Calculated properties

Crystal, Space group, Case, Theory, Remark, Result
"(Zn, Ta) co-doped anatase TiO2 (4 Zn_Ti + 8 Ta_Ti in 12 f.u.)", -, "most stable configuration found, cell and ions fully relaxed, P-1 symmetry, ideal anatase axes (a ≤ b)", PBEsol, not checked against measurements, "unit-cell dimension a 3.848 angstrom; b-axis lattice constant 3.872 angstrom; c-axis length 10.319 angstrom; volume per f.u. 38.43 Å³; max(abs(α − 90°), abs(β − 90°), abs(γ − 90°)) 0.4 degrees"
ordered In0.5Al0.5P, P-4m2, In-site Zr, r²SCAN with HSE06 band edges + a polaron self-interaction correction, this method missed its lab check on levels, 0–0 transition energy for hole capture starting from charge state 0 1.43 eV; Franck–Condon relaxation energy on hole trapping by the 0 charge state 0.15 eV; mean energy of the phonons coupled to hole capture by a centre of charge 0 40 meV; lower limit on the Huang–Rhys factor for hole capture by a center of charge 0 3.6; classical hole capture barrier from the configuration coordinate diagram (initial charge 0) 2.80 eV; PL band width W(300 K) for hole capture by the 0 state 0.22 eV
initially adsorbate-free Al(110) slab with O added at an areal density of 6.7 nm⁻², -, "recoil ejection of O from the surface, momentum imparted along the outward normal to the topmost atom, O, held to the surface by 2 O-Al bonds, 0.90 nm² surface cell at 0 K", RPBE on r²SCAN geometries, the same calculation in r2SCAN missed its lab check on differences between elements' cohesive energies, single-point removal energy of neutral O with no geometry optimization 8.14 eV
GaN, -, "Ga-site Al next to a N interstitial, lowest-energy configuration for each charge state", HSE06, not checked against measurements, "relaxation volume for q = +1, E_F at the VBM 10.9 Å³; Ω_rel for q = +1 with E_F at the conduction-band minimum 17.0 Å³; gradient of formation energy against tensile biaxial strain, (001) plane, charge +1, p-type limit (E_F at VBM) -236 meV/%; dE_f/dε for uniaxial stress ∥ [100] (ε > 0 in tension, q = +1, E_F = E_VBM, min. over orientations) -101 meV/%; strain coefficient of the formation energy (tension positive) for uniaxial loading along [100] with free lateral relaxation, most positive over orientations, charge +1, Fermi level at E_V -39 meV/%"
(10-10)-oriented β-Si3N4 covered by NH2 and NH species at respective areal densities of 4.5 and 4.5 per nm², -, "etch step (*N)3SiF + HF(g) → (*N)2SiF2 + *NH (HF breaking the Si-N back bond), in-plane cell area of 1.32 nm²", HSE06-D3(BJ)//r²SCAN+rVV10 with a ωB97M-V cluster correction, r2SCAN+rVV10 missed its lab check on barriers; a higher saddle may lie on the way, "reaction barrier measured from the adsorbed initial state 2.00 eV; barrier height relative to the separated reactants 1.09 eV; E_a,rev 1.45 eV"
"Si0.5Ge0.5(100) with each dimer bearing OH at its Si end and H at its Ge end, on alternating sides from dimer to dimer along the row", -, "band of the symmetric Mo-O stretch of O bonded to Mo (one mode per cell) at the reacting site after the step O-H* + MoO2Cl2 → O-MoO2Cl* + HCl, simulation cell of 1.2 nm²", rev-vdW-DF2, one random arrangement of the alloy; the product may have lower forms, wave number (harmonic) 955 cm^-1
gas-phase formation of TiH3Cl and SiH3Cl from TiH2Cl2 and SiH4 via ligand exchange, -, -, collision-limit rate theory on r²SCAN-D4//ωB97X-D3(BJ), "not checked against measurements; no saddle was found, and the real rate may be far lower; the pair may lose H2 instead; one step's saddle wasn't found in DFT", common logarithm of an upper bound on the second-order rate coefficient in cm³ molecule⁻¹ s⁻¹ at 100 °C in the infinite-pressure limit -27.3; common logarithm of an upper bound on the second-order rate coefficient in cm³ molecule⁻¹ s⁻¹ at 200 °C in the infinite-pressure limit -23.3; common logarithm of an upper bound on the second-order rate coefficient in cm³ molecule⁻¹ s⁻¹ at 300 °C in the infinite-pressure limit -20.8; common logarithm of an upper bound on the second-order rate coefficient in cm³ molecule⁻¹ s⁻¹ at 400 °C in the infinite-pressure limit -18.9
beta-Ga2O3, -, "O-site Se, charge +1, spin 1/2, on the O site with 3 Ga at a mean 1.91 Å, about C1 symmetry, nucleus: O with 3 Ga at 1.88 to 2.03 Å, 2.56 Å from the atom with the most spin", PBEsol on HSE06 geometries, this charge is never the stable one, ¹⁷O Fermi contact term -60.8 MHz; A_dip(¹⁷O) (A∥ = A_iso + 2A_dip) -33.5 MHz; ¹⁷O quadrupolar coupling constant C_Q 3.63 MHz; spin density integrated over the atom's Voronoi cell 0.216 electrons
"Zn/Mo(110), single adatom at a close-packed step", -, -, r²SCAN+rVV10, the slab's magnetism may be an artefact, energy at the lower step edge relative to the terrace -0.676 eV
amorphous In-Ga-Zn-O (In:Ga:Zn = 10:1:1), -, "Ga atom (bonded to 5 O; 3.78 Å from the defect) at an O vacancy holding one H (charge +1; as H on metal; the missing O was bonded to 4 In; nearest metals In at 2.0 Å, In at 2.5 Å, In at 2.6 Å, In at 3.4 Å and In at 4.2 Å)", r2SCAN, "not checked against measurements; a learned potential made the glass; without the cell's charged background, about 0.2 eV higher per unit of positive charge; with the core hole its sign may differ", "initial-state ΔBE(Ga 1s) vs. the Ga mean in the defect-free film -0.04 eV; Ga 1s BE shift (initial state only, same atom, defective minus pristine) -0.08 eV"
"bare tetragonal W2N(001), of the β-Mo2N type", -, "ordered monolayer of the amine C12H27N (R-NH2 → RNH2*, R = dodecyl), 3.64 molecules per nm², 2 per cell", r²SCAN+rVV10 on rev-vdW-DF2 geometries, "not checked against measurements; the uncoated surface has a lower, rebuilt form", "ΔE_rxn per molecule (vs uncoated surface + gas, negative if favourable) -2.44 eV"
zinc-blende InAs, F-43m, "Fe on In's site, neutral, 5 unpaired electrons", PBEsol (partly with r²SCAN force constants) + T-matrix, not checked against measurements; leaves out scattering by the defect's spin or reorientation; the host's gap nearly or wholly closes in this functional, "lowest resonant phonon-scattering frequency, sharp or broad, from the scattering phase shifts 1.8 THz"
reaction Ni(acac)* → Ni* + acac* on Al-terminated Ni2Al3(10-11), -, acac: acetylacetonate, RPBE//rev-vdW-DF2, this method puts whole depositions too far uphill, reaction energy at infinite separation of the adsorbed species 0.10 eV
amorphous In-Ga-Zn oxide (In:Ga:Zn = 2:1:3), -, "O atom (bonded to 1 In and 3 Zn; 2.84 Å from the defect) at an O vacancy holding one H (charge -1; as H on metal; the missing O was bonded to 2 In and 2 Zn; nearest metals Zn at 1.5 Å, In at 1.7 Å, Zn at 2.1 Å, In at 2.5 Å and In at 3.5 Å)", r2SCAN, "such values missed their lab check; a learned potential made the glass; it may ionize in a larger cell; metals trap two of the electrons, and in HSE06 such forms are almost never as stable as charge +1", nuclear quadrupole coupling constant C_Q of ¹⁷O 2.17 MHz; electric-field-gradient (EFG) asymmetry η 0.63
HfO2/SiO2 on Si(001), -, Si atom (bonded to 3 O at 1.61 to 1.62 Å and 1 Si at 2.31 Å; bonded to the added O; 0.2 Å into the Si from the Si/SiO2 interface at the channel's upper face) at interstitial O (charge 0; 0.8 Å into the Si from the Si/SiO2 interface at the channel's upper face) in a stack, r²SCAN ΔSCF on HSE06 geometries, atoms' shifts narrowly missed their lab check; one small model of the interface; the frozen core made Si's shifts 12% too large in test molecules, BE(Si 2p) − mean BE(Si 2p inside defect-free Si) 2.32 eV
Zr4Al3, P6/mmm, "Zr lattice sites left vacant at random, 6.2 defects per 100 total sites or 11% of Zr sites, initial moments parallel, no phonons, isotropic average, spin-up and spin-down conductivities summed", r²SCAN + Kubo-Greenwood on PBEsol geometries, "spin mixing could raise it; some moments ended antiparallel, which may not be the lowest order; many defects may have changed form on relaxing; this functional tends to overestimate metals' moments; relaxed without spin", ρ_0 155 μΩ-cm; ratio of residual resistivity ρ_0 to defect content 25 μΩ cm per % of sites
the gas-phase dissociative electron attachment e⁻ + TiF4(AsH3) → TiF3(AsH3) + F⁻, -, -, CCSD(T)//ωB97X-D3(BJ), not checked against measurements; some of this molecule's thresholds have a large triples correction, thermochemical threshold E_th(0 K) 2.26 eV
outward diffusion of B at the ferromagnetic Ni(111) surface, -, "2.1 B atoms/nm², from its most stable site up to 2.15 Å deep to that on the surface", rev-vdW-DF2, not checked against measurements, overall classical barrier height (ZPE excluded) 1.49 eV; zero-point energy (ZPE) contribution to the activation barrier -0.04 eV; attempt frequency ν_0 (T = 300 °C) 1.2e+13 s⁻¹
reaction NiCp(NO)* → Ni(cyclo[CCHCHCHCH])(NO)* + H* on Al/Ni-terminated NiAl(110) precovered with 22.4 Ni per nm², -, A = 0.94 nm², optB88-vdW//rev-vdW-DF2, "the same calculation in rev-vdW-DF2 missed its lab check on clean surfaces' barriers; the surface itself rearranges; the layer rearranges into a higher form than its reference, and a lower one may exist; an adsorbed state may be short-lived", barrier height from the adsorbed reactant to the transition state 0.89 eV
bilayer of GaSe-type Ga2SSe (S-Ga-Ga-Se from the bottom) on SnS2 with its upper layer shifted 5/12 of the cell's long diagonal from AbC CaaC stacking, -, "stacking letters from the bottom up, uppercase anions and lowercase cations, common strained lattice, AbC AbbA at a shift of 1/3", r²SCAN+rVV10, not checked against measurements, energy relative to AbC AbbA stacking 8.68 meV per unit cell; perpendicular distance between facing atomic planes of neighbouring layers 3.176 angstrom; electrostatic potential of the top vacuum region relative to the bottom one 241.6 mV
the aqueous cleavage of the Si-O bond of Si(OH)3-OC2H5 (a cluster model of deposited SiO2) by water, -, "3 further explicit waters, in pure water, associative path", LC-ωPBE-D3(BJ)/SMD//B3LYP-D4, this method missed its lab check, "G(reactant complex) − G(separated reactants) at 25 °C 10.5 kJ/mol; Gibbs free energy of the first transition state (Si-O bond formation) relative to the separated reactants at 25 °C 66.2 kJ/mol; ΔG for forming the first intermediate, an adduct, from the separate reactants at 25 °C 63.2 kJ/mol; G(INT2, adduct) − G(separated reactants) at 25 °C 93.7 kJ/mol; Gibbs energy of the third reaction intermediate (adduct) minus the summed Gibbs energies of the individual reactants at 25 °C 59.0 kJ/mol; free energy of the product complex with respect to the isolated reactants at 25 °C 10.7 kJ/mol"
gas-phase protolysis Co(tmeda)Cl2 + (CH3)3CNH2 → Co((CH3)3CNH)(tmeda)Cl + HCl, -, tmeda: tetramethylethylenediamine, ωB97X-D3(BJ), -, new Co–N bond length in the first product 1.87 angstrom; MBO(Co–N) for the new bond in the first product 0.88; Co Hirshfeld charge (first product) 0.24 e; interatomic distance R(H-Cl) of the newly created bond in the second product 1.28 angstrom; second-product Mayer bond order for the newly created H–Cl bond 0.99
adsorbate-free Si(100) with buckled Si-Si dimers in a p(2×2) arrangement, -, "W atom (in Cl3W; bonded to 3 Cl, and to 4 Si of the surface) of reacted WCl5 (split into Cl3W (on Si) and 2 × Cl (on Si)), areal coverage of 0.85 per square nanometer", PBEsol ΔSCF on r²SCAN+rVV10 geometries, "not checked against measurements; other products may be lower; less sure, as electrons probably drifted into a level that the hole pulls down; about the mean of a spin-split line; less sure for a transition metal in a compound", ΔBE(W 4f7/2) vs. gas-phase WF6 (reference W bonded to 6 F) -7.98 eV
TaN, P-6m2, "Br interstitial, lowest-energy site, kick-out configuration: Br on N site with the N atom ejected, Br coordinated by 6 N and 6 Ta, host N off lattice sites", r2SCAN, "rough, from a coarse k-mesh", V_rel 24.4 Å³
amorphous In-Zn oxide (In:Zn = 2:1), -, "O atom (bonded to 3 In and 1 Zn; 3.48 Å from the defect) at an O vacancy holding one H (charge +1; as H on metal; the missing O was bonded to 3 In; nearest metals In at 2.0 Å, In at 2.3 Å, In at 3.4 Å, In at 3.6 Å and In at 3.8 Å)", LAK on r²SCAN geometries, such values missed their lab check; a learned potential made the glass, nuclear quadrupole coupling constant C_Q of ¹⁷O 2.04 MHz
wurtzite AlN, P63mc, "Mo on Al's site, charge -1, 4 unpaired electrons, no free-carrier scattering, 1e20 defects/cm³, averaged over directions", r²SCAN + T-matrix and Boltzmann transport, "this method missed its lab check on dopants that give free carriers; the defect's scattering is probably a little low; leaves out scattering by the defect's spin or reorientation; rough, as an atom is too loosely held to be harmonic", "κ_L (300 K, defect IFC perturbation only) 125 W m⁻¹ K⁻¹"
"CsCl-type RuSi(110), Ru/Si termination, with O in a subsurface interstitial site", -, "7 O adatoms per cell (9.6 nm⁻²), the most weakly bound one moved to its preferred subsurface site no deeper than 2.15 Å while the rest remain adsorbed", rev-vdW-DF2, "the layer reconstructs the surface, and other reconstructions may be lower; a whole plane shifted sideways, so it may depend on the slab's size; metastable, as a structure with another adatom moved lies lower", maximum displacement d_max of any host atom in response to all O in the supercell 1.62 angstrom; host-lattice strain energy per cell due to all O atoms 6.05 eV
the aqueous cleavage of the Si-N bond of Si(NH2)3-N(SiH3)2 (a cluster model of silicon nitride) by H3PO4 with H3O⁺, -, "3 further explicit waters, etchant at 1 mol/L, its parts already together, associative path", ωB97M-V/C-PCM//B3LYP-D4, this method missed its lab check, "free energy of TS5 (3 H transfers) relative to isolated reactants at 25 °C -54.3 kJ/mol; ΔG(INT5, adduct) at 25 °C relative to separated reactants -96.2 kJ/mol; ΔG(isolated reactants → TS6) at 25 °C with the Si-N bond breaking in TS6 -77.0 kJ/mol; free energy of the product complex with respect to the isolated reactants at 25 °C -96.1 kJ/mol"
P at the Σ19 (331) symmetric tilt grain boundary about [1-10] in fcc Cu, -, "solute in place of Cu, solute density per area 3.59 nm⁻²", r²SCAN + Landauer transport, this method missed its lab check on pure metals' clean boundaries; may not be converged, Δγ_GB (specific resistance change from the clean GB) 0.196 fΩ m²; areal resistance 0.450 fΩ m²; average electron reflection coefficient 34.2 %; areal Landauer conductance 0.7601 ×10¹⁵ S/m²
Co at the coincidence interface of Ir(111) with N-terminated wurtzite AlN(000-1), -, "most stable site, one solute atom per 0.77 nm², matched at 4:3 surface cells, rotated by 30°, AlN strained by 1% and 1%", r2SCAN, "an idealized interface, with no sites tried inside the AlN", solute-to-nearest-Ir distance for the Co solute 2.53 angstrom; solute-to-nearest-Al distance for the Co solute 2.74 angstrom; solute-to-nearest-N distance for the Co solute 2.88 angstrom; Bader charge on the Co solute atom 0.65 e; Hirshfeld magnetic moment on the Co solute atom 2.06 Bohr magnetons; Voronoi cell volume of the Co solute 13.8 Å³
bare Ru(0001), -, "band of the antisymmetric C-H stretch of CH3 bonded to C (6 modes per cell) at the reacting site after the step Cu(acac)2 → Cu(acac)* + acac*, 1.0 nm² cell", r²SCAN+rVV10, not checked against measurements; the product may have lower forms, absolute IR intensity A per cell (E-field perpendicular to the surface) 3.7 km/mol
"tetragonal P4mm BaTiO3 (001) grown on a SrO-terminated SrRuO3(001) bottom electrode and capped with an Au(001) top electrode, in short circuit", -, "film of 17 cation planes, TiO2-terminated on both sides, cubic SrRuO3 perovskite and fcc gold adopting the film's in-plane lattice, abrupt single-domain model, polarized away from the top interface by spontaneous reversal from the opposite polarity", HSE06 band edges on the r²SCAN+rVV10 line-up, "this method missed its lab check; sensitive to the k-mesh; a band edge is near the Fermi level in r2SCAN+rVV10, so carriers may spill into the film", n-type SBH (polarization away from the interface) 0.56 eV; Schottky barrier for electrons Φ_Bn (P toward the contact) 0.55 eV; hole SBH at the interface on the tail side of the polarization vector 2.77 eV; φ_Bp at the interface where P points from the film into the electrode 2.78 eV